DFT results

PBE gives a neutral P vacancy (site 6 of 6) in beta-RuP4 (space group P-1) (30-atom cell) an average outward relaxation of the first-neighbor shell around the defect of 0.001 Å and a displacement d_max of the most displaced host atom of 0.284 Å.
PBEsol predicts that the (11-20) facet of CaInAlO4 (calcium indium aluminum oxide) (space group #160) (film thickness 8.5 Å) has a mean nearest-neighbor separation of 1.970 Å, a z_max − z_min of the slab's atomic positions of 7.483 Å and a smallest interatomic separation of 1.769 Å.
r2SCAN gives ordered In0.5Ga0.5 (space group #221) a formation enthalpy of 0.12 eV per atom.
r2SCAN+rVV10 predicts that a neutral silicon-site vacancy (site 3 of 8) in ordered Hf0.125Ti0.875Si (space group #6) (simulation box of 32 atoms) has an electronic density of states near the Fermi level (within about 0.4 eV) of 0.487 states/eV per atom.
WC predicts that the (11-20) surface of ferroelectric LiNbO3 (space group R3c) (7.7 Å film) has a calculated min. direct gap of 2.811 eV. In experiments on bulk LiNbO3 (R3c), the smallest direct gap is 3.9 eV (single crystal, 298 K, direct transition).
PBE0@PBE gives ordered Mg0.75Cd0.25O (space group #12) a calculated min. direct gap of 4.827 eV.
PET-OMat-S (machine-learned potential) gives a neutral boron-site vacancy (site 1 of 2) in ReRuB4 (rhenium ruthenium boride) (space group #187) (24-atom simulation cell, with respect to the elemental phases) a formation energy E_f of 1.94 eV.
r2SCAN gives Hg7 S1 Se1 Te5 (space group #8) a mass density of 7.696 g/cm3, a mean nearest-neighbor separation of 2.732 Å, a unit-cell parameter a of 19.69 Å, a b of 4.560 Å, a lattice parameter c of 11.14 Å and an angle between the a and c axes of the conventional cell of 111.7 degrees.